Simulation summary

r2SCAN with spin–orbit coupling gives C2H12F6N6Zr (P-1) a valence spin splitting of 0.00 meV, a valence spin splitting coefficient α of 0.00 eV Å, a conduction spin splitting of 0.00 meV and a conduction spin splitting coefficient α of 0.00 eV Å.
r2SCAN with spin–orbit coupling gives LiGeBS4 (I-4) a valence spin splitting of 0.00 meV, a valence spin splitting coefficient α of 0.07 eV Å and a conduction spin splitting of 0.00 meV.
r²SCAN gives Ti2NbFe9 (R-3m) a states at the Fermi level of 0.56 per eV per atom.
r2SCAN+U gives Ba4CrNb3O12 (Im-3m) a wavelength (dip in reflectance) of 750 nm and a reflectance (dip in reflectance) of 2 %.
r²SCAN gives LaMgRhIn3 (Pmma) a nearest neighbours (Mg–Rh) of 2.60 Å, a nearest neighbours (Rh–In) of 2.81 Å and a nearest neighbours (La–Rh) of 2.96 Å.
r²SCAN gives SrTaIr2Al (I-4m2) a mean Bader charge (Sr) of 1.37 e, a mean Bader charge (Ta) of 1.28 e, a mean Bader charge (Ir) of -2.28 e and a mean Bader charge (Al) of 1.91 e.
r²SCAN predicts that Ca2BiInO6 (R-3) has an energy above hull of 43 meV/atom, a cohesive energy of 4.72 eV/atom, a density of 6.10 g/cm³ and a formation energy with spin-orbit coupling of -2.079 eV/atom.
r2SCAN+rVV10 predicts that La5SbS4 (I4/mmm) has a calculated band gap of 0.0 eV.
r²SCAN gives NbV2Co9 (P4/mmm) a plasma frequency of 3.57 eV, a rms Fermi velocity of 3.13 ×10⁵ m/s, a resistivity times mean free path of 13.8 ×10⁻¹⁶ Ω m², a lowest plasma frequency of 2.67 eV, a highest plasma frequency of 3.95 eV and a resistivity times mean free path along best axis of 10.9 ×10⁻¹⁶ Ω m².
r²SCAN gives La8InAl2 (Immm) an electrons per atom (filled shells, La 5d) of 2.3, a band centre from the Fermi level (filled shells, La 5d) of -1.21 eV, an electrons per atom (filled shells, La 4f) of 0.1, a band centre from the Fermi level (filled shells, La 4f) of -0.83 eV, an electrons per atom (filled shells, In 5s) of 1.2 and a band centre from the Fermi level (filled shells, In 5s) of -5.40 eV.
r2SCAN shifted to the HSE06 gap with spin–orbit coupling gives AgBi2S3Cl (P21/m) a calculated onset above band gap of 0.23 eV, an onset of direct absorption at 10 per μm of 1.97 eV, a direct absorption at 589 nm of 18 per μm and an efficiency of an ideal solar cell 0.5 μm thick by direct absorption of 25.5 %.
r2SCAN+rVV10 predicts that MgCd3Cl8 (R-3m) has an electron mass (in the ab plane) of 0.38 m_e and an electron mass (along c) of 0.46 m_e.
r²SCAN predicts that Ca6Mg3In (P2_1/m) has a mean Bader basin volume (Ca) of 19.1 Å³, a mean Bader basin volume (Mg) of 50.2 Å³ and a mean Bader basin volume (In) of 60.1 Å³.
r²SCAN predicts that V2Ru2Ga (Cmcm) has a states at the Fermi level of 0.37 per eV per atom.
r2SCAN+rVV10 predicts that Pd5SbSe2 (I4/mmm) has a bulk modulus of 48 GPa.
r2SCAN+rVV10 gives Cs2MnNp2Se6 (C2/m) a field gradient Vzz (Cs) of -12.5 ×10²¹ V/m², a field gradient's asymmetry (Cs) of 0.00, a quadrupole coupling size (Cs) of 1.03 MHz, a highest NQR line (Cs) of 0.221 MHz, a field gradient Vzz (Mn) of 0.62 ×10²¹ V/m² and a field gradient's asymmetry (Mn) of 0.32.
r²SCAN gives Na2RuCl6 (P21/c) a mean spins with what they induce (Ru) of 2 μB.
r²SCAN gives Lu2PuO6 (Immm) a calculated band gap of 0.4 eV.
r²SCAN gives Ni3Ir7 (C2/m) a resistivity times mean free path along worst axis of 11.0 ×10⁻¹⁶ Ω m² and a spin polarisation of current of -13 %.
r2SCAN+rVV10 gives Ba2PtAs3 (Fmmm) a states at the Fermi level of 0.43 per eV per atom.
r²SCAN gives Cu2HfAl (P63/mmc) a mean Bader charge (Cu) of -1.43 e, a mean Bader charge (Hf) of 1.58 e and a mean Bader charge (Al) of 1.28 e.
r2SCAN+rVV10 predicts that Rb5GaCl6 (C2/m) has a nearest neighbours (Ga–Cl) of 3.11 Å and a nearest neighbours (Rb–Cl) of 3.22 Å.
r2SCAN with spin–orbit coupling predicts that Ba2CuGaS4 (P2_1/m) has a valence spin splitting of 0.00 meV, a valence spin splitting coefficient α of 0.00 eV Å, a conduction spin splitting of 0.00 meV and a conduction spin splitting coefficient α of 0.00 eV Å.
r²SCAN predicts that Hf2Sn (Cmmm) has a colour CIELAB (L*) of 78, a colour CIELAB (a*) of -1, a colour CIELAB (b*) of 4 and a colour CIELAB (C*) of 4.
r2SCAN+rVV10 shifted to the HSE06 gap predicts that Cs4PoS (P4/mmm) has a calculated onset above band gap of 0.57 eV, an onset of direct absorption at 10 per μm of 3.22 eV, a direct absorption at 589 nm of 0.00 per μm and an efficiency of an ideal solar cell 0.5 μm thick by direct absorption of 7.9 %.
r²SCAN predicts that Cu4AuGa2 (Immm) has a mean Bader charge (Cu) of -0.04 e, a mean Bader charge (Au) of -0.57 e and a mean Bader charge (Ga) of 0.36 e.
r²SCAN gives LaNi4Al8 (I4/mmm) an absorption of a small sphere in water (400 to 700 nm) of 13 μm²/μm³ and an absorption of a small sphere in water (700 to 1350 nm) of 5.6 μm²/μm³.
r²SCAN gives WPt5Cu4 (P4/mmm) a shear modulus of 81.5 GPa, a Young's modulus of 218 GPa, a Poisson ratio of 0.34, a density of 17 g/cm³, a hydrostatic bulk modulus of 225 GPa and a universal anisotropy index of 1.0.
r2SCAN+rVV10 predicts that Rb2Y2TiSe6 (C2/m) has a nearest neighbours (Ti–Se) of 2.61 Å, a nearest neighbours (Y–Se) of 2.84 Å and a nearest neighbours (Rb–Se) of 3.37 Å.
r²SCAN gives Y2Fe3Ir2B4 (Fmmm) an energy of formation of -0.5 eV per atom.
r2SCAN with spin–orbit coupling predicts that KBaCuH4 (P2_1/m) has a valence spin splitting of 0.00 meV, a valence spin splitting coefficient α of 0.00 eV Å, a conduction spin splitting of 0.00 meV and a conduction spin splitting coefficient α of 0.00 eV Å.
r2SCAN+rVV10 shifted to the HSE06 gap predicts that PbPuCl6 (R-3) has a refractive index at long wavelengths of 1.97, an electronic permittivity of 3.90, a refractive index at 589 nm of 2.08, a birefringence at long wavelengths of 0.047, a birefringence at 589 nm of 0.062 and an onset of direct absorption at 1 per μm of 2.32 eV.